Simulation summary

With TASK, we obtain for an Al vacancy with added H near the interface of amorphous Al2O3 on amorphous InGaZnO4 (1.8 Å into the amorphous Al2O3 from interface 1) (remark: one site in one model; one charge is only metastable; the glass itself may hold the carrier; the same calculation in HSE06 missed its lab check) a (-1/-2) charge transition level above the VBM of amorphous InGaZnO4 of 0.11 eV.
Calculations on near-interfacial V_O defect with one S atom added, a-SiO2 on a-InGaZnO4 (1.3 Å into the a-InGaZnO4 from interface 1) with HISS (remark: one site in one model; a metastable level in HSE06; the glass itself may hold the carrier; the passivant doesn't stay bonded at the defect; includes a wider rearrangement of the stack; an unsure charge correction; the same calculation in HSE06 missed its lab check) yield a (+5/+4) charge transition level above the VBM of amorphous InGaZnO4 of 2.57 eV.
Calculations on C_O-H complex near the a-HfO2/a-InGaZnO4 interface (1.0 Å into the a-InGaZnO4 from interface 2) with TASK (remark: one site in one model; the glass itself may hold the carrier; the passivant doesn't stay bonded at the defect; includes a wider rearrangement of the stack; an unsure charge correction; the same calculation in HSE06 missed its lab check) yield a (+5/-1) charge transition level above the VBM of amorphous InGaZnO4 of 2.39 eV.